DFT results

rhenium (Re) (space group P6₃/mmc, hexagonal), substitutional Bi dopant (BiRe); PBEsol on r2SCAN geometries (remark: not checked against measurements); E_sol(Bi) vs. bulk Bi: 3.03 eV
Ta₅N₆ (space group P6₃/mcm, hexagonal), Zn in an interstitial position (Znᵢ); PBEsol on r2SCAN geometries (remark: not checked against measurements); E_sol(Zn) vs. bulk Zn: 2.39 eV
Ru₂Al₃ (space group I4/mmm, tetragonal), Os-on-Ru substitution (OsRu); PBEsol on r2SCAN geometries (remark: not checked against measurements); heat of solution of osmium (references: bulk Os and bulk Ru): 0.54 eV
titanium monosilicide (TiSi) (space group Pnma, orthorhombic), Nb-on-Ti substitution (NbTi); r²SCAN (remark: not checked against measurements); heat of solution of niobium (references: bulk Nb and bulk Ti): 0.25 eV
TiTaN₂ (space group I4₁/amd, tetragonal), Zn-on-Ta substitution (ZnTa), atomically ordered alloy; RPBE on r2SCAN geometries (remark: not checked against measurements); heat of solution of zinc (references: bulk Zn and bulk Ta): 2.02 eV
zirconium diboride (ZrB₂) (space group P6/mmm, hexagonal), Ga-on-Zr substitution (GaZr); r²SCAN (remark: not checked against measurements; may not be converged with the cell's size); heat of solution of gallium (references: bulk Ga and bulk Zr): 5.29 eV
titanium diboride (TiB₂) (space group P6/mmm, hexagonal), Sn-on-B substitution (SnB); RPBE on r2SCAN geometries (remark: not checked against measurements; may not be converged with the cell's size); heat of solution of tin (references: bulk Sn and bulk B): 8.73 eV
cobalt aluminide (CoAl) (space group Pm3̄m, cubic), P at a vacancy trap on the Co sublattice, P coordinated by 8 Al and 6 Co, vacancy formation energy included, P from PH₃ releasing H₂, removed Co referenced to elemental Co; PBEsol on rescaled r2SCAN geometries (remark: not checked against measurements; run without spin, though r2SCAN would give the crystal moments); energy of solution ΔE_sol (ZPE not included): 2.28 eV; zero-point-corrected dissolution energy (zero-point term from r²SCAN): 2.09 eV
molybdenum monocarbide (MoC) (space group P6̄m2, hexagonal), Pd-on-Mo substitution (PdMo), Δμi ≤ 0 and vacancy E_f ≥ 0 as the only bounds on the rich limits, no limits from other compounds; r²SCAN (remark: not checked against measurements); solution energy of Pd under Mo-rich conditions, relative to bulk Pd: 3.30 eV; solution energy of Pd under C-rich conditions, relative to bulk Pd: 2.87 eV
amorphous carbon-doped silicon oxide (SiCOH) with a methyl/Si molar ratio of unity (represented by Si₂₂C₂₂O₃₃H₆₆), one NO molecule, lowest-energy site in one cell, centered 1.07 Å from the nearest atom of the pristine glass, shortest contact O–H 2.72 Å; r2SCAN on r2SCAN+rVV10 geometries (remark: not checked against measurements; the glass is a bond-switching model; the search can miss sites where the gas takes an electron or reacts); solution energy E_sol (gas-phase reference, negative = bound): -0.08 eV
hafnium nitride (HfN) (space group Fm3̄m, cubic), Sn-on-Hf substitution (SnHf), Δμi ≤ 0 and vacancy E_f ≥ 0 as the only bounds on the rich limits, no limits from other compounds; PBEsol on r2SCAN geometries (remark: not checked against measurements); solution energy of Sn under Hf-rich conditions, relative to bulk Sn: 6.13 eV; solution energy of Sn under N-rich conditions, relative to bulk Sn: 4.23 eV
OsAl (space group Pm3̄m, cubic), Li-on-Os substitution (LiOs); RPBE on r2SCAN geometries (remark: not checked against measurements); heat of solution of lithium (references: bulk Li and bulk Os): 0.32 eV